1. AlInLi<sub>2</sub>SeS<sub>3</sub> in P1: PBEsol (remark: without LO-TO splitting) ω<sub>max</sub>(Γ) 427 cm^-1
2. InAl<sub>3</sub>As<sub>4</sub> (indium aluminum arsenide) in Amm2: vdW-DF-cx volume per atom 24 Å³/atom